We ran HSE06 on r2SCAN geometries on 1/2[11̄0](110) slip in cubic MgO in Fm3̄m, cubic (remark: not checked against measurements) and found that its unstable stacking fault energy γ_usf with relaxation only normal to the slip plane is 1062 mJ/m².
When 1/3[21̄1̄0](0001) slip in hexagonal InP in P6₃mc, hexagonal (in the shuffle set) is calculated with LDA on r2SCAN geometries (remark: not checked against measurements), the unstable stacking fault energy γ_usf with relaxation only normal to the slip plane is 946 mJ/m².
When 1/3[21̄1̄0](011̄0) slip in hexagonal MoC in P6̄m2, hexagonal is calculated with LDA on r2SCAN geometries (remark: not checked against measurements), the unstable stacking fault energy γ_usf with relaxation only normal to the slip plane is 4241 mJ/m².
We ran HSE06 on r2SCAN geometries on 1/3[1̄21̄0](101̄0) slip in hexagonal InAs in P6₃mc, hexagonal (between atomic planes 1.24 Å apart, between its closer planes) (remark: not checked against measurements; the cell has little or no gap) and found that its unstable stacking fault energy γ_usf with relaxation only normal to the slip plane is 1510 mJ/m².
When 1/3[21̄1̄0](011̄0) slip in hexagonal Ti₂AlC in P6₃/mmc, hexagonal (between atomic planes 0.88 Å apart) is calculated with r²SCAN (remark: not checked against measurements; this method probably overstates the magnetism), the unstable stacking fault energy γ_usf with relaxation only normal to the slip plane is 2823 mJ/m², the u_max/u_slip on the γ-line, with relaxation only perpendicular to the slip plane is 0.5 and the peak restoring shear stress from the GSFE curve, normal-only relaxation is 28.97 GPa.
We ran HSE06 on r2SCAN geometries on 1/2[11̄0](111) slip in cubic GaAs in F4̄3m, cubic (in the shuffle set, with 10×10²⁰ free holes per cm³) (remark: not checked against measurements; the cell has little or no gap) and found that its γus (normal and lateral relaxation) is 1206 mJ/m².
We ran HSE06 on r2SCAN geometries on 1/3[1̄21̄0](101̄0) slip in hexagonal AlN in P6₃mc, hexagonal (between atomic planes 0.90 Å apart, between its closer planes) (remark: not checked against measurements) and found that its unstable stacking fault energy γ_usf with relaxation only normal to the slip plane is 4291 mJ/m².
We ran r²SCAN on slip by 1/3[-12-10] on (10-10) in Ti in P63/mmc (under 3% tensile strain along the plane's normal, counting the work against that constant stress) (remark: not checked against measurements; a lower, probably false magnetic state was set aside; this method probably overstates the magnetism; the true top may lie between two points) and found that its unstable stacking fault energy γ_usf with relaxation only normal to the slip plane is 230 mJ/m² and its u_max/u_slip on the γ-line, with relaxation only perpendicular to the slip plane is 0.32.
When slip by 1/2[1-10] on (111) in AlP in F-43m (in the shuffle set) is calculated with LDA on r2SCAN geometries (remark: not checked against measurements), the γus (normal and lateral relaxation) is 1058 mJ/m².
We ran PBEsol on r2SCAN geometries on 1/6[112̄](111) slip in cubic Cu₃Au in Pm3̄m, cubic (between atomic planes 2.16 Å apart) (remark: not checked against measurements) and found that its unstable stacking fault energy γ_usf with relaxation only normal to the slip plane is 203 mJ/m² and its GSFE at full slip (normal relaxation only) is 169 mJ/m².
We ran LDA on r2SCAN geometries on 1/2[11̄0](111) slip in cubic Pt in Fm3̄m, cubic (remark: not checked against measurements) and found that its unstable stacking fault energy γ_usf with relaxation only normal to the slip plane is 574 mJ/m².
When 1/2[11̄0](111) slip in cubic SiC in F4̄3m, cubic (in the shuffle set, with 10×10²⁰ free holes per cm³) is calculated with LDA on r2SCAN geometries (remark: not checked against measurements), the γus (normal and lateral relaxation) is 3377 mJ/m².
When slip along [001] on the (110) plane of cubic NiAl in Pm3̄m, cubic (under 3% compressive strain along the plane's normal, counting the work against that constant stress) is calculated with RPBE on r2SCAN geometries (remark: not checked against measurements), the γus (normal and lateral relaxation) is 816 mJ/m².
We ran PBEsol on r2SCAN geometries on 1/2[11̄0](111) slip in cubic CdTe in F4̄3m, cubic (in the shuffle set, with 10×10²⁰ free holes per cm³) (remark: not checked against measurements) and found that its γus (normal and lateral relaxation) is 377 mJ/m².
When 1/3[112̄0](0001) slip in hexagonal TiSi₂ in P6₂22, hexagonal (between atomic planes 2.19 Å apart) is calculated with r²SCAN (remark: not checked against measurements), the unstable stacking fault energy γ_usf with relaxation only normal to the slip plane is 1498 mJ/m², the u_max/u_slip on the γ-line, with relaxation only perpendicular to the slip plane is 0.28 and the peak restoring shear stress from the GSFE curve, normal-only relaxation is 19.53 GPa.
We ran r²SCAN on 1/3[1̄21̄0](101̄0) slip in hexagonal InN in P6₃mc, hexagonal (between atomic planes 2.03 Å apart, under 2% tensile biaxial strain in the plane) (remark: not checked against measurements) and found that its unstable stacking fault energy γ_usf with relaxation only normal to the slip plane is 1653 mJ/m², its u_max/u_slip on the γ-line, with relaxation only perpendicular to the slip plane is 0.5 and its peak restoring shear stress from the GSFE curve, normal-only relaxation is 15.11 GPa.
When 1/2[11̄0](110) slip in cubic ZrN in Fm3̄m, cubic (under 3% compressive strain along the plane's normal, counting the work against that constant stress) is calculated with LDA on r2SCAN geometries (remark: not checked against measurements), the unstable stacking fault energy γ_usf with relaxation only normal to the slip plane is 2251 mJ/m².
When 1/2[11̄0](111) slip in cubic BeSe in F4̄3m, cubic (in the shuffle set) is calculated with LDA on r2SCAN geometries (remark: not checked against measurements), the unstable stacking fault energy γ_usf with relaxation only normal to the slip plane is 1409 mJ/m².
When 1/2[11̄0](111) slip in cubic Ge in Fd3̄m, cubic (in the shuffle set, with 2×10²⁰ free electrons per cm³) is calculated with PBEsol on r2SCAN geometries (remark: not checked against measurements), the γus (normal and lateral relaxation) is 1075 mJ/m².
We ran RPBE on r2SCAN geometries on slip along [11̄0] on the (001) plane of tetragonal NbP in I4₁md, tetragonal (between atomic planes 1.91 Å apart) (remark: not checked against measurements) and found that its unstable stacking fault energy γ_usf with relaxation only normal to the slip plane is 1483 mJ/m².
When slip by 1/2[1-10] on (111) in BeTe in F-43m (in the shuffle set) is calculated with LDA on r2SCAN geometries (remark: not checked against measurements), the γus (normal and lateral relaxation) is 1045 mJ/m².
We ran PBEsol on r2SCAN geometries on 1/6[112̄](111) slip in cubic ZnS in F4̄3m, cubic (in the glide set, beside an intrinsic fault, as in twinning) (remark: not checked against measurements) and found that its unstable stacking fault energy γ_usf relative to the perfect crystal, relaxed only along the fault normal is 812 mJ/m² and its generalized stacking fault energy (GSFE) at the end of the slip path, referenced to the perfect crystal, relaxed only normal to the fault plane is 11.7 mJ/m².
We ran LDA on r2SCAN geometries on slip by [001] on (110) in CuPd in Pm-3m (remark: not checked against measurements) and found that its unstable stacking fault energy γ_usf with relaxation only normal to the slip plane is 1116 mJ/m².
We ran r²SCAN on 1/6[112̄](111) slip in cubic Au in Fm3̄m, cubic (under 2% tensile biaxial strain in the plane) (remark: not checked against measurements) and found that its unstable stacking fault energy γ_usf with relaxation only normal to the slip plane is 128 mJ/m², its u_max/u_slip on the γ-line, with relaxation only perpendicular to the slip plane is 0.57, its peak restoring shear stress from the GSFE curve, normal-only relaxation is 2.12 GPa and its GSFE at full slip (normal relaxation only) is 67.8 mJ/m².
When 1/3[1̄21̄0](101̄0) slip in hexagonal Be in P6₃/mmc, hexagonal is calculated with PBEsol on r2SCAN geometries (remark: not checked against measurements), the unstable stacking fault energy γ_usf with relaxation only normal to the slip plane is 1069 mJ/m².
We ran r²SCAN on 1/2[11̄0](111) slip in cubic GaSb in F4̄3m, cubic (in the shuffle set, under 3% compressive strain along the plane's normal, counting the work against that constant stress) (remark: not checked against measurements) and found that its unstable stacking fault energy γ_usf with relaxation only normal to the slip plane is 1080 mJ/m², its u_max/u_slip on the γ-line, with relaxation only perpendicular to the slip plane is 0.5 and its peak restoring shear stress from the GSFE curve, normal-only relaxation is 8.68 GPa.
We ran LDA on r2SCAN geometries on 1/3[1̄1̄23](112̄2) slip in hexagonal GaP in P6₃mc, hexagonal (between atomic planes 1.23 Å apart) (remark: not checked against measurements) and found that its unstable stacking fault energy γ_usf with relaxation only normal to the slip plane is 2129 mJ/m².
When slip by 1/6[11-2] on (111) in Si in Fd-3m (in the glide set, with 10×10²⁰ free electrons per cm³) is calculated with r²SCAN (remark: not checked against measurements), the unstable stacking fault energy γ_usf with relaxation only normal to the slip plane is 1929 mJ/m², the u_max/u_slip on the γ-line, with relaxation only perpendicular to the slip plane is 0.5, the peak restoring shear stress from the GSFE curve, normal-only relaxation is 29.31 GPa and the GSFE at full slip (normal relaxation only) is 66.2 mJ/m².
When 1/2[111̄](112) slip in cubic Ta in Im3̄m, cubic is calculated with PBEsol on r2SCAN geometries (remark: not checked against measurements), the unstable stacking fault energy γ_usf with relaxation only normal to the slip plane is 889 mJ/m².
When 1/3[11̄00](0001) slip in hexagonal BeO in P6₃mc, hexagonal (in the glide set, under 2% compressive biaxial strain in the plane) is calculated with HSE06 on r2SCAN geometries (remark: not checked against measurements), the unstable stacking fault energy γ_usf with relaxation only normal to the slip plane is 2000 mJ/m² and the GSFE at full slip (normal relaxation only) is 64.0 mJ/m².
We ran PBEsol on r2SCAN geometries on slip by 1/3[-12-10] on (10-10) in CdS in P63mc (between atomic planes 1.20 Å apart, between its closer planes) (remark: not checked against measurements) and found that its unstable stacking fault energy γ_usf with relaxation only normal to the slip plane is 986 mJ/m².
We ran HSE06 on r2SCAN geometries on 1/6[112̄](111) slip in cubic ZnTe in F4̄3m, cubic (in the glide set) (remark: not checked against measurements) and found that its unstable stacking fault energy γ_usf with relaxation only normal to the slip plane is 612 mJ/m² and its GSFE at full slip (normal relaxation only) is 20.1 mJ/m².